Task: estimate the DFT-r2SCAN result for PtTbSi (Pnma).
Answer: modulus of rigidity (G) 67.2 GPa, Young modulus 174 GPa, Poisson ratio (ν) 0.29, theoretical density 11.3 g/cm3, bulk modulus B 137 GPa and universal elastic anisotropy index 0.27

Task: estimate the r²SCAN+U result for Mn4Sm8Ba5O21 (I4/m).
Answer: average spin moment per Mn atom including induced moments 5 μ_B

Q: What does DFT-r2SCAN give for PtCo3N (Pm-3m)?
A: The bare intraband plasma frequency ħω_p is 3.52 eV, the first (lowest) plasmon energy is 20.05 eV, the opaque-surface solar absorptance α_sol is 43 %, the T_lum (film thickness 10 nm) is 18 % and the average interband contribution to Im(ε) in the 800–2500 nm range is 32.

Q: What does DFT-r2SCAN give for Ir2Zn3Sn2 (P63/mmc)?
A: The Ir 5d orbital occupancy per atom is 8.4, the centre of gravity of the occupied Ir 5d states with respect to the Fermi energy is -2.69 eV, the Zn 3d orbital occupancy per atom is 10, the centre of gravity of the occupied Zn 3d states with respect to the Fermi energy is -7.45 eV, the Sn 5s orbital occupancy per atom is 1.5 and the centre of gravity of the occupied Sn 5s states with respect to the Fermi energy is -7.78 eV.

Q: What does DFT-r2SCAN give for CaOsF6 (R-3)?
A: The atomic volume is 15.3 A^3/atom.

Q: What does DFT-r2SCAN give for Ga7PtLa2 (P4mm) (remark: metallic, and in good metals electrons carry most of the heat)?
A: The bulk modulus divided by modulus of rigidity is 2.22, the speed of sound (longitudinal) is 4.15 km s⁻¹, the transverse acoustic velocity is 2.20 km s⁻¹, the mean sound speed is 2.46 km s⁻¹, the Θ_D is 269 K and the minimal lattice thermal conductivity (k_min) is 0.64 W m⁻¹ K⁻¹.

Task: estimate the DFT-r2SCAN result for cubic praseodymium aluminate (remark: 4f levels left out).
Answer: hydrostatic pressure coefficient of the energy gap 6.5 meV/GPa, calculated ∂E_g/∂(ln V) -1.41 eV, calculated V(∂E_g^dir/∂V) -0.90 eV and bulk modulus B 217 GPa

Task: estimate the DFT-r2SCAN result for SnNiLa3 (P63/mmc).
Answer: (ρλ)_max (worst transport axis) 26.3 ×10⁻¹⁶ Ω m²

Q: What does r²SCAN+rVV10 shifted to the HSE06 gap give for C6H22CuN4O8 (P-1)?
A: The photon energy at which the direct absorption coefficient reaches 1 μm⁻¹ is 5.82 eV, the calculated excess of the optical onset over the energy gap is 1.82 eV, the photon energy at which the direct absorption coefficient reaches 10 μm⁻¹ is 5.86 eV, the α at 589 nm (direct transitions only) is 0.00 per μm and the ideal solar cell efficiency for a 0.5 μm thick absorber with direct absorption only is 0.0 %.

Q: What does DFT-r2SCAN give for Ag2Pd4La3 (C2/m)?
A: The DOS(E_F) is 0.43 per eV per atom.

Q: What does r²SCAN shifted to the HSE06 gap give for Nd3VO4Se3 (Pm)?
A: The long-wavelength limit of the optical refractive index n_∞ is 2.46, the electronic part of the relative permittivity (ε_el) is 6.06, the n at 589 nm is 2.68, the static electronic birefringence is 0.569, the refractive-index anisotropy at 589 nm is 0.805 and the photon energy at which the direct absorption coefficient reaches 1 μm⁻¹ is 2.35 eV.

In experiments on TiO (fcc, Fm-3m), the density is 4.95 g/cm³.
Q: What does r²SCAN+U give for titanium monoxide (P1)?
A: The modulus of rigidity (G) is 95.6 GPa, the Young modulus is 236 GPa, the Poisson ratio (ν) is 0.23, the theoretical density is 4.80 g/cm3, the bulk modulus B is 147 GPa and the universal elastic anisotropy index is 0.35.